Calculated properties

| compound | system | theory | remark | core-level F 1s binding-energy shift (relative to F bonded to Cl in gaseous ClF3, 1.61 Å from its heavy neighbour) [eV] |
|---|---|---|---|---|
| clean (-111)-oriented monoclinic HfO2 surface | F atom (bonded to Cl) of intact adsorbed ClF3, coverage = 0.76/nm2 | HSE06 ΔSCF on r2SCAN+rVV10 geometries | not checked against measurements; at best metastable, as a reacted form is lower; less sure, as electrons probably drifted into a level that the hole pulls down | -5.34 |